{"formula": "Ta-Fe-Sn compound Ta5Fe4Sn4", "sg": "I4/m", "xc": "GGA-PBE", "formation energy [eV/atom]": 0.15}
{"formula": "lithium tantalum fluoride LiTaF3", "sg": "P63/mmc", "xc": "AM05", "remark": "doubtful: it includes the strain energy of another functional's geometry", "formation energy [eV/atom]": -1.83}
{"formula": "Ba2Ni3F10", "sg": "C2/m", "xc": "PBE+U", "formation energy [eV/atom]": -3.10}
{"formula": "palladium platinum selenide PdPt2Se3", "sg": "Cmc21", "xc": "PET-MAD-S 1.6 (machine-learned potential)", "formation energy [eV/atom]": -0.19}
{"formula": "ordered GeS0.5Se0.5", "sg": "R-3m", "xc": "DFT-LDA", "formation energy [eV/atom]": -0.35}
{"formula": "Pt-Cu-Pb compound Pt2CuPb", "sg": "Fm-3m", "xc": "PET-MAD-S 1.6 (machine-learned potential)", "formation energy [eV/atom]": -0.02}
{"formula": "Ge3Si2C", "sg": "P3m1", "xc": "PET-OMat-S (machine-learned potential)", "formation energy [eV/atom]": 0.34}
{"formula": "ordered GaP0.8As0.2", "sg": "R3m", "xc": "DFT-LDA", "formation energy [eV/atom]": -0.38}
{"formula": "Pd3Al7", "sg": "Im-3m", "xc": "GGA-PBE", "remark": "doubtful: it includes the strain energy of another functional's geometry", "formation energy [eV/atom]": -0.53}
{"formula": "ZrTi7N8", "sg": "C2/m", "xc": "rSCAN", "remark": "doubtful: it includes the strain energy of another functional's geometry", "formation energy [eV/atom]": -1.97}
{"formula": "beryllium zinc selenide BeZn2Se3", "sg": "Immm", "xc": "GGA-PBEsol", "formation energy [eV/atom]": -0.36}
{"formula": "InB3N4", "sg": "P-43m", "xc": "PET-OMat-S (machine-learned potential)", "formation energy [eV/atom]": -0.22}
{"formula": "cesium barium iodide CsBaI3", "sg": "Pnma", "xc": "WC", "formation energy [eV/atom]": -1.90}
{"formula": "AlBP2", "sg": "P-6m2", "xc": "MACE-MPA-0 (machine-learned potential)", "remark": "doubtful: it includes the strain energy of another functional's geometry", "formation energy [eV/atom]": 0.04}
{"formula": "iridium tungsten oxide IrWO5", "sg": "I4mm", "xc": "GGA-PBEsol", "formation energy [eV/atom]": -1.22}
{"formula": "TaMoSe2Te2", "sg": "P3m1", "xc": "r2SCAN+D3(BJ)", "formation energy [eV/atom]": -0.56}
{"formula": "Sc2O2S", "sg": "I4/mmm", "xc": "MACE-MPA-0 (machine-learned potential)", "formation energy [eV/atom]": -2.99, "experimental value": "Sc2O2S (hexagonal, P63/mmc): formation enthalpy -1828 kJ/mol (298 K)"}
{"formula": "β-FeB", "xc": "MACE-MPA-0 (machine-learned potential)", "formation energy [eV/atom]": -0.09, "experimental value": "formation enthalpy -71.13 kJ/mol, or -0.3686 eV/atom (298 K)"}
{"formula": "lithium aluminum titanium oxide LiAlTi2O6", "sg": "Pmm2", "xc": "GGA-PBE", "formation energy [eV/atom]": -2.71}
{"formula": "VSnS3Se", "sg": "P3m1", "xc": "GGA-PBE", "remark": "doubtful: it includes the strain energy of another functional's geometry", "formation energy [eV/atom]": -0.49}
{"formula": "sodium lithium bismuth fluoride NaLiBi2F12", "sg": "R-3m", "xc": "rSCAN", "remark": "doubtful: it includes the strain energy of another functional's geometry", "formation energy [eV/atom]": -2.33}
{"formula": "cobalt molybdenum vanadium arsenide Co2MoVAs4", "sg": "P-6m2", "xc": "PET-OMat-S (machine-learned potential)", "formation energy [eV/atom]": -0.28}
{"formula": "Mg2CuZnS4", "sg": "P4mm", "xc": "r2SCAN meta-GGA", "formation energy [eV/atom]": -1.01}
{"formula": "Fe2CuNi", "sg": "P3m1", "xc": "MACE-MPA-0 (machine-learned potential)", "formation energy [eV/atom]": 0.09}